First-principles data

LiZnGeTaN$_4$ (I$\bar{4}$), gap: HSE06, wavelength: 589, thickness: 500 | an independent-particle absorption spectrum (r²SCAN, shifted to HSE06's gap) | calculated offset of the absorption edge above E$_g$ 0.22 eV | refractive index n (λ = 589 nm) 2.41 | optical birefringence at 589 nm 0.135
SiS (Cmc21) | derived from AMSET without the carriers' screening of phonons (r²SCAN's bands fitted to HSE06's, with spin-orbit coupling), and from the phonons' Boltzmann equation (r²SCAN+rVV10) | peak p-type ZT at 900 K with the lattice thermal conductivity scaled from 300 K 0.28